Calculated properties

1. SrTiO3(100) (Pm-3m)/CuInSe2(110) (I-42d) interface: r2SCAN+rVV10 with HSE06 band edges valence offset (film less substrate) -1.90 eV, conduction offset (film less substrate) 0.699 eV
2. Pt(100) (Fm-3m)/Sr2Ta2O7(010) (Cmcm) interface, coincidence cell 2: r2SCAN+rVV10 (remark: this method failed a lab check: work of separation) work of separation 0.865 J/m²
3. RbPrSe2(0001) (R-3m)/InP(111)B (F-43m) interface: r2SCAN+rVV10 work of separation 0.767 J/m², shortest distance across 2.82 Å, interface dipole -3.58 eV
4. F-43m SiGe(110) on P63/mmc BN(0001): r2SCAN+rVV10 with HSE06 band edges valence offset (film less substrate) 1.93 eV, conduction offset (film less substrate) -2.58 eV
5. Pt5Se4(001) (P2_1/c) contact to AlAs(110) (F-43m): r2SCAN+rVV10 with HSE06 band edges (remark: this method failed a lab check: a barrier's change between two metals on one substrate) electron barrier 1.08 eV, hole barrier 0.898 eV
6. In2Si2O7(010) (C2/m)/GeTe(111) (Fm-3m) interface: r2SCAN+rVV10 with HSE06 band edges valence offset (film less substrate) -3.91 eV, conduction offset (film less substrate) 0.588 eV
7. vertical MoSi2N4/InSe heterostructure of monolayers: r2SCAN+rVV10 with HSE06 band edges electron barrier from the lower sheet into the upper 0.472 eV
8. PdTe(10-10) (P6_3/mmc)/GeSe(100) (Pnma) interface: r2SCAN+rVV10 shortest distance across 3.08 Å, interface dipole 0.291 eV
9. CuInSe2(101) (I-42d)/ZrSiO4(100) (I4_1/amd) interface: r2SCAN+rVV10 with HSE06 band edges valence offset (film less substrate) 3.58 eV, conduction offset (film less substrate) -2.17 eV
10. OsAs2(010) (Pnnm)/GaP(110) (F-43m) interface: r2SCAN+rVV10 with HSE06 band edges valence offset (film less substrate) -0.301 eV, conduction offset (film less substrate) -1.26 eV
11. Pd(100)/ML WS2 junction: r2SCAN+rVV10 with HSE06 band edges (remark: this method failed a lab check: a barrier's change between two contacts, against spectra) electron barrier 1.08 eV, hole barrier 0.983 eV
12. LaCuO2(01-12) (R-3m)/CdSnP2(100) (I-42d) interface: r2SCAN+rVV10 with HSE06 band edges valence offset (film less substrate) -0.896 eV, conduction offset (film less substrate) 1.72 eV
13. NdCd(110) (Pm-3m)/Al2O3(100) (C2/m) interface: r2SCAN+rVV10 (remark: this method failed a lab check: work of separation) work of separation 0.725 J/m²
14. Bi3Ta/a-Al2O3 interface: DFT-r2SCAN (remark: a learned potential made the glass) work function of the parted electrode 4.07 eV, unrelaxed work of separation 0.284 J/m²
15. Bi4Ge3O12(110) (I-43d)/MgTiO3(10-14) (R-3) interface: r2SCAN+rVV10 with HSE06 band edges valence offset (film less substrate) 1.34 eV, conduction offset (film less substrate) 0.654 eV
16. TiNiSn(110) (F-43m)/SiC(110) (F-43m) interface: r2SCAN+rVV10 work of separation 3.43 J/m², shortest distance across 2.20 Å, interface dipole -0.945 eV
17. Fd-3m LiGa(111) on P-3m1 Sm2O2S(0001): r2SCAN+rVV10 shortest distance across 1.81 Å, interface dipole 0.634 eV
18. WS2(0001) (P6_3/mmc)/SnSb2Te4(0001) (R-3m) interface: r2SCAN+rVV10 work of separation 0.260 J/m², shortest distance across 3.48 Å, interface dipole 0.0512 eV
19. P63/mmc LaSeF(10-10) on P63/mmc YSF(10-10): r2SCAN+rVV10 work of separation 0.712 J/m², shortest distance across 2.22 Å, interface dipole -0.550 eV
20. Sc2O3(110) (Ia-3)/In2O3(110) (Ia-3) interface: r2SCAN+rVV10 with HSE06 band edges valence offset (film less substrate) -0.217 eV, conduction offset (film less substrate) 2.87 eV
21. LiOH(001) (P4/nmm)/SrCO3(101) (Pnma) interface: r2SCAN+rVV10 with HSE06 band edges valence offset (film less substrate) -0.0555 eV, conduction offset (film less substrate) -0.271 eV
22. LaTaO4(100) (P2_1/c)/AlAs(110) (F-43m) interface: r2SCAN+rVV10 with HSE06 band edges valence offset (film less substrate) -3.78 eV, conduction offset (film less substrate) -0.764 eV
23. LaAlO3(110) (Pm-3m)/PtO2(110) (Pnnm) interface: r2SCAN+rVV10 work of separation 2.19 J/m², shortest distance across 2.00 Å, interface dipole -2.05 eV
24. R-3m NaHF2(01-12) on F-43m GaAs(110): r2SCAN+rVV10 with HSE06 band edges valence offset (film less substrate) -5.29 eV, conduction offset (film less substrate) 2.81 eV